Simulation summary

When RbCsTe (space group P4/nmm) (+1.5% biaxial strain in the (001) plane) is calculated with DFT-PBEsol, the lowest zone-centre optic mode frequency (negative when imaginary) is 39.64 cm-1, the average high-frequency dielectric constant is 3.582, the long-wavelength index of refraction (isotropic average) is 1.893 and the birefringence (n_e − n_o) is -0.004.